Simulation summary

Calculations on a (1 1 0)-oriented B1 MgSe surface (t$_{film}$ = 3.9 Å) with PBE yield a surface energy σ of 0.47 J m⁻².

Calculations on the (100) surface of InCl [Cmcm] (6.4 Å film) with PBEsol yield a surface energy σ of 0.20 J m⁻².